| formula | space group | case | theory | remark | pair association energy (negative favors association) [eV] |
|---|---|---|---|---|---|
| ordered Mg1.75Cd0.25GeO4 | Cmm2, orthorhombic | small pair separation | PBE0+SOC | doubtful: it includes the strain energy of another functional's geometry | -0.082 |
| Sn6Au5PtSb6 | P1, triclinic | middle one of the dopant pairs | PET-OMat-S (machine-learned potential) | doubtful: the cells may differ in a second way, such as a distortion that only some of them made, so their differences needn't come from the stated change | 0.012 |